{"formula": "NH3* → NH2* + H* on Ru(10-11)", "xc": "rev-vdW-DF2", "remark": "this method missed its lab check", "activation barrier from the adsorbed reactant [eV]": 0.87, "energy of the transition state relative to the gas-phase reactant [eV]": -0.35}
{"formula": "HCOOH(ads) → COOH(ads) + H(ads) on Mo(110) at a F precoverage of 10.7 nm⁻²", "case": "periodic surface cell of 1.12 square nanometres", "xc": "RPBE//rev-vdW-DF2", "remark": "the layer rearranges into a higher form than its reference, and a lower one may exist; the layer has a lower arrangement that the search missed; the barrier may be too high, as the path starts above the reactants' lowest state", "activation barrier from the adsorbed reactant [eV]": 0.41, "reverse activation barrier from the separately adsorbed products [eV]": 1.18}